1. product complex of the gas-phase protolysis CoCp(CO)2 + HI → CoI(CO)2 + CpH, total electron spin 0: PBE0-D3(BJ)//ωB97X-D3(BJ) (remark: not checked against measurements) ΔH(298 K) relative to separated reactants -27.3 kJ/mol
2. InGaZnO4 (P2/m), vacancy of In, with its cations ordered, on the In site with 6 O neighbours at a mean 2.19 Å, net spin 1 μB at charge -2 and 0 μB at charge -3: DD-r²SCAN (3-/2-) charge transition level above the VBM 2.15 eV, (3-/2-) charge transition level below the CBM 1.93 eV
3. wurtzite ZnO with 75% Mg on the cation sublattice, 0 GPa, Mg36Zn12O48 quasirandom supercell, single configuration: r²SCAN+rVV10 (remark: not checked against measurements) a 3.263 Å, cell length c 5.083 Å
4. perovskite SrTiO3 with 1 Zr for Ti in 4 formula units, (111) film at 0% biaxial strain, space group P1: r²SCAN+rVV10 (remark: not checked against measurements; for one orientation of the dopants) Zr-site ECoN 6, Δr_max(Zr) from the ideal site 0.03 Å, mean bond distance around Ti 1.949 Å, shortest Ti bond length 1.855 Å, Ti-site ECoN 5.7, Δr_max(Ti) from the ideal site 0.13 Å
5. Cl replacing Al at the Σ3 (112) symmetric tilt boundary about [1-10] in Cu3Au-type Al3Sc, 1 solute atom per 1.64 nm²: DFT-PBEsol (remark: not checked against measurements; the cut leaves faces that lie above the crystal's plain ones) effect of solute on work of separation, per solute atom, Rice-Wang (positive = cohesion-enhancing, negative = embrittling), without solute rearrangement to other surface sites -2.03 eV
6. Co (P6_3/mmc), open [1-100] step on the (0001) surface, non-reconstructed (11-28) vicinal with single-height steps separating terraces of width 4.9 Å, per-step average over the alternating pair: r²SCAN+rVV10 on rescaled PBEsol geometries (remark: this method missed its lab check) step formation energy E_step per unit cell along the step 831 meV, step energy per unit length 194.5 meV/Å
7. amorphous GaZnO_x (Ga/Zn = 1/1), Zn atom (with a share of the trapped electrons; neighbours O at 1.93, 2.08 and 2.14 Å; nearest metal Ga at 2.41 Å; 3.67 Å from the defect) at interstitial H (charge -1; as a hydroxyl; nearest metals Ga at 2.4 Å, Zn at 2.4 Å, Ga at 2.7 Å, Ga at 2.8 Å and Ga at 2.8 Å): HSE06 ΔSCF on r²SCAN geometries (remark: not checked against measurements; a learned potential made the glass; metals trap two of the electrons, and in HSE06 such forms are almost never as stable as charge +1; includes a lasting rearrangement of the glass; without the cell's charged background, about 0.2 eV higher per unit of positive charge) core-electron binding energy shift ΔCEBE of Zn 2p from the Zn mean in the defect-free film -0.48 eV
8. the aqueous reaction H3PO4 + Si(OH)3(OSi(OH)2(OSi(OH)3)) → Si(OH)2(OSi(OH)3)(OP(O)(OH)2) + Si(OH)4, undissociated molecules at 1 mol/L in pure water, no explicit solvent: ωB97M-V/SMD//B3LYP-D4 (remark: checked against only a few measurements) ΔG_rxn at 25 °C 0.5 kJ/mol, ΔE_rxn (electronic) 4.5 kJ/mol
9. amorphous In-Ga-Zn-O (In:Ga:Zn = 1:3:2), Ga atom (bonded to 4 O; 2.95 Å from the defect) at an O vacancy holding one H (charge +1; as H on metal; the missing O was bonded to 2 Ga and 1 Zn; nearest metals Ga at 1.7 Å, Zn at 1.9 Å, Ga at 2.1 Å, Ga at 2.9 Å and In at 3.5 Å): DFT-r2SCAN (remark: such values missed their lab check; a learned potential made the glass) ⁷¹Ga quadrupole coupling constant (C_Q) 10.8 MHz, asymmetry parameter η of the electric field gradient tensor 0.57
10. CsCl-type MgPd, r2SCAN-optimized geometry: LAK (remark: the lattice has imaginary phonons at 295 K in one or more functionals) Sharvin conductance per unit area through the (001) plane 0.859 ×10¹⁵ S/m², Sharvin conductance per unit area through the (110) plane 0.898 ×10¹⁵ S/m², Sharvin conductance per unit area through the (111) plane 0.971 ×10¹⁵ S/m²
11. IrTe2 (C2/m), r2SCAN structure, axes b < c < a: r²SCAN + spin-orbit coupling + Boltzmann transport with a constant mean free path (remark: the same calculation in r2SCAN missed its lab check; so anisotropic that a polycrystal's value can lie far from the mean) apparent Hall density at T = 295 K based on the magnitude of the average R_H 1.48 ×10²² cm⁻³, Hall mobility μ_H at 295 K per nanometer of mean free path 0.720 cm2/V·s
12. perovskite-type SrTiO3 in which cadmium replaces 1 of the strontium atoms in 8 formula units, stress-free, space group C2, pseudocubic axes a ≤ b ≤ c, single domain at 0 K and fixed strain: DFT-PBEsol (remark: the same calculation in r2SCAN+rVV10 missed its lab check; a very soft mode makes the permittivity uncertain along one axis; functionals disagree on whether it's polar; the cell is polar, so this may be a frozen ferroelectric's response; omits the quantum motion that keeps real SrTiO3 non-polar) mean static dielectric constant ε_0 330, a-axis static dielectric constant 620, static relative permittivity along the b axis 185, static k value in the c direction 185
13. reaction Al(C2H5)2(Cp)* → Al(C2H5)(Cp)* + C2H5* on Al/Ni-terminated NiAl(110): rev-vdW-DF2 breaking Al-C bond distance at the TS 2.58 Å, absolute value of the transition-state imaginary frequency, frozen slab 55 cm⁻¹, Bader charge on the adsorbate in the transition state (net) -0.13 e, zero-point energy correction to the forward activation energy 0.03 eV
14. amorphous In-Ga-Zn-O (In:Ga:Zn = 5:1:3), Zn atom (neighbours O at 1.96, 1.96 and 2.01 Å; nearest metal Zn at 2.65 Å; 1.84 Å from the defect) with the most spin in its sphere at an O vacancy (charge +1; the missing O was bonded to 3 In and 1 Zn; nearest metals Zn at 1.8 Å, In at 2.1 Å, In at 2.2 Å, In at 2.8 Å and Zn at 3.0 Å): DFT-r2SCAN (remark: not checked against measurements; a learned potential made the glass; it may ionize in a larger cell; the isotropic part lacks core polarization; this form is never the stable one in HSE06) A_iso(⁶⁷Zn) 239 MHz, principal ⁶⁷Zn hyperfine coupling constant of smallest magnitude 231 MHz, principal value of A(⁶⁷Zn) with the second-largest magnitude 233 MHz, ⁶⁷Zn hyperfine coupling A_zz (largest-magnitude principal value) 253 MHz
15. Zn and Sn co-doped wurtzite AlN (4.17% and 4.17% of cation sites, respectively), 0 GPa, Al44Zn2Sn2N48 quasirandom supercell, single configuration: DFT-r2SCAN static dielectric constant perpendicular to c at fixed strain 8.08, static dielectric constant parallel to c at constant strain, ε_∥^S 9.53
16. SiFBr⁻ + Cl dissociation channel of isolated SiFClBr⁻: ωB97M-V//ωB97X-D3(BJ) (remark: not checked against measurements) energy change on dissociation at 0 K 4.81 eV
17. silyl-transfer reaction NbCl5 + SiH2Cl2 → Nb(SiHCl2)Cl4 + HCl in the gas phase: PBE0-D3(BJ)//ωB97X-D3(BJ) (remark: not checked against measurements) enthalpy of activation at 298 K (singlet pathway, from separated reactants) 105.5 kJ/mol
18. clean Ge(001)-(2×1) surface, band of the antisymmetric Si-H stretch of SiH3 bonded to Si (one mode per cell) at the reacting site after the step Si2H6(g) → Si2H5* + H* (at neighbouring atoms of two dimers in one row (bare Ge and bare Ge)), lateral cell size 2.6 nm²: r²SCAN+rVV10 (remark: the product may have lower forms) mean length of the bonds involved in the stretch 1.484 Å, axial component of the bond's Cartesian interatomic force constant 16.7 eV/Å²
19. Si0.5Ge0.5(100)-(2×1), with one H on each dimer atom, etch step (*Si)2SiH2 + H(g) → (*Si)SiH3 + *Si• (H• breaking the Si-Si back bond; once the site has reacted with 1 H2), at a site with one Si that starts bonded to H at 1.49, H at 1.49, Si at 2.35 and Si at 2.35 Å, whose 2.35 Å bond breaks, 1.22 nm² cell: HSE06-D3(BJ)//r²SCAN+rVV10 (remark: its k-points omit Γ, so the gap may be too wide; one random arrangement of the alloy) calculated electronic gap of the starting thin slab model, counting surface states 2.15 eV, highest occupied orbital energy of the initial slab on the absolute vacuum scale -5.28 eV, E_LUMO (slab, before reaction, vs. vacuum) -3.13 eV, calculated E_g of the thin slab with adsorbed products, surface states included 1.17 eV
20. 1,3-c-C6H8 adsorbate on Rh(211), chd: 1,3-cyclohexadiene: optB88-vdW//rev-vdW-DF2 (remark: the same calculation in rev-vdW-DF2 missed its lab check on binding energies) free energy of adsorption with harmonic vibrational contributions at 200 °C and 10 Pa -1.54 eV, free energy of adsorption with harmonic vibrational contributions at 300 °C and 10 Pa -1.26 eV, free energy of adsorption with harmonic vibrational contributions at 400 °C and 10 Pa -0.99 eV
21. silicon (111), monolayer hydrogen-terminated (one H per top Si atom), after 7.8 H per nm² are replaced by chlorine, lateral cell area of 1.15 nm²: r²SCAN+rVV10 (remark: this method missed its lab check on level shifts) change in the vacuum level from the unmodified surface, with potentials aligned deep in the slab 1.10 eV
22. ordered Hf0.5Zr0.5O2 (Pc), titanium hopping between interstitial positions, an ordered alloy, path: the lowest for long-range travel along one line, charge +2: DFT-PBEsol (remark: depends on the cell's size; a change of spin could lower the barrier; a rival form or path lies close; not checked against measurements) ΔV_m (> 0 if the migration barrier rises under compression) 2.5 Å^3
23. intermediate in the aqueous cleavage of the Si-N bond of Si(OH)3-NH2 (a cluster model of silicon nitride) by H2F3⁻, 3 further explicit waters, etchant at 1 mol/L, associative path; at this point: adduct: B3LYP-D4/C-PCM Si(central)–N(leaving) bond length 1.960 Å, new Si–F bond length 1.725 Å, angle between the newly formed bond and the leaving-group bond 178 °
24. additional copper atom in the amorphous Zn2SiO4 matrix, charge: +2, configurational average over supercells: HSE06 on r²SCAN geometries (remark: not checked against measurements; a learned potential made the glass; a lower path may be missing) barrier to diffuse 10 Å from its lowest-energy site 2.29 eV
25. CdI2-type HfS2, arsenic in an interstitial position: r²SCAN+rVV10 arsenic Bader net charge at a total defect charge of +1 0.45 e, arsenic Bader net charge at a total defect charge of -1 -0.07 e
26. amorphous Si3N4, one H2 molecule, at one cell's lowest site, centred 2.39 Å from the nearest atom of the undisturbed glass, closest contact H to N 2.24 Å: r²SCAN+rVV10 (remark: not checked against measurements; a learned potential made the glass; for the intact gas, which may also react with the glass) dissolution energy (referenced to the free gas, negative if favorable) 0.34 eV, zero-point correction to the dissolution energy 0.17 eV
27. the gas-phase reaction ZrF3(OH) → ZrF3 + OH: ωB97M(2)//PBE0-D3(BJ) (remark: not checked against measurements) BDE at 298 K 538.8 kJ/mol
28. amorphous Al2O3 with a surface fluorine density of 7.2 nm⁻², surface Al atom (bonded to F and 2 O, and to F of the adsorbate; 1.0 Å below the adsorbate-free surface's top heavy atom) beside intact adsorbed SiF4, surface coverage 0.90 nm⁻²: HSE06 ΔSCF on r²SCAN+rVV10 geometries (remark: its lab check passed, but had no case like this; one small patch, and a learned potential made the glass; the surface is metastable, as it has a lower form; at best metastable, as a reacted form is lower; a bond of the surface opens) Al 2p3/2 core-level shift with respect to the substrate line 0.29 eV
29. the gas-phase reaction MoO2HF → MoO2 + HF: ωB97M(2)//ωB97M-V (remark: not checked against measurements; the saddle lies below the separated products; the program warned about an electronic state; the products need a change of spin) one-step enthalpic barrier at 298 K 281.4 kJ/mol
30. amorphous phase of CaMgSi2O6, reaction Si-O + H2O → Si-OH + H-O of one molecule with one Si-O bond, at a representative 1.59 Å Si–O bond, with the attacked Si coordinated by 4 O, and the leaving O by 1 Si and 2 Ca at 129° and 130° to that bond: rev-vdW-DF2 on r²SCAN+rVV10 geometries (remark: the same calculation in r2SCAN+rVV10 missed its lab check on reaction energies; a learned potential made the glass; other bonds change too; the search is unsure in glasses with a metal; the attacked bond doesn't fully break) ΔE_r with respect to the isolated gas molecule and the empty glass host (exothermic if < 0) 0.51 eV
31. Si2Cl6 adsorbed on Si-terminated ZrSi2(021) (axes c < a < b): r²SCAN+rVV10//rev-vdW-DF2 (remark: the same calculation in rev-vdW-DF2 missed its lab check) energy of adsorption (negative = exothermic) -0.54 eV, formation energy relative to HCl(g), SiH4(g) and H2(g) -5.46 eV
32. additional copper atom in the amorphous Si2N2O matrix, q = +1, E_F = E_g/2 above the VBM, average of the lowest-energy sites of all cells: DD-PBE0 on r²SCAN geometries (remark: not checked against measurements; a learned potential made the glass; the guest binds to a flaw of the glass in some cells) solution energy relative to a free copper atom -1.90 eV